Simulation summary

Ca3 Sn5 (No. 63)
functional: r2SCAN meta-GGA
real part of the relative permittivity at 633 nm: -3.5
ε_2 at 633 nm: 29

Ta1 V1 (No. 63)
functional: r2SCAN meta-GGA
real part of the relative permittivity at 633 nm: 7.3
ε_2 at 633 nm: 40

In1 S5 Sn4 (No. 87)
functional: r2SCAN meta-GGA
real part of the relative permittivity at 633 nm: 13
ε_2 at 633 nm: 20

Ag3 B5 Pt9 (No. 189)
functional: r2SCAN meta-GGA
real part of the relative permittivity at 633 nm: -0.41
ε_2 at 633 nm: 23

In1 Nb6 Zn1 (No. 65)
functional: r2SCAN meta-GGA
real part of the relative permittivity at 633 nm: -0.32
ε_2 at 633 nm: 32

Al2 Ca2 Ge2 Sr1 (No. 71)
functional: r2SCAN meta-GGA
real part of the relative permittivity at 633 nm: 10
ε_2 at 633 nm: 15

ScMoAl (Imma)
functional: r2SCAN meta-GGA
real part of the relative permittivity at 633 nm: -3.0
ε_2 at 633 nm: 23

Ag3 Au2 Mg4 (No. 12)
functional: r2SCAN meta-GGA
real part of the relative permittivity at 633 nm: -16
ε_2 at 633 nm: 13

YCuSi3 (P2/m)
functional: r2SCAN meta-GGA
real part of the relative permittivity at 633 nm: 4.3
ε_2 at 633 nm: 25

Cu1 Se5 Ta2 (No. 63)
functional: r²SCAN+rVV10
real part of the relative permittivity at 633 nm: 5.1
ε_2 at 633 nm: 13

Ga1 Mg3 Pt2 Y3 (No. 189)
functional: r2SCAN meta-GGA
real part of the relative permittivity at 633 nm: -5.5
ε_2 at 633 nm: 19

Ru1 Si3 Th1 (No. 107)
functional: r2SCAN meta-GGA
real part of the relative permittivity at 633 nm: 5.4
ε_2 at 633 nm: 25

NbFeNi2 (I4/mmm)
functional: r2SCAN meta-GGA
real part of the relative permittivity at 633 nm: 11
ε_2 at 633 nm: 28

TiIr4Zn2Ge (P4/mmm)
functional: r2SCAN meta-GGA
real part of the relative permittivity at 633 nm: 15
ε_2 at 633 nm: 17

germanium(II) sulfide (No. 51)
functional: r²SCAN+rVV10
real part of the relative permittivity at 633 nm: 5.1
ε_2 at 633 nm: 1.5

Pd6PtZn (P4/mmm)
functional: r2SCAN meta-GGA
real part of the relative permittivity at 633 nm: -15
ε_2 at 633 nm: 19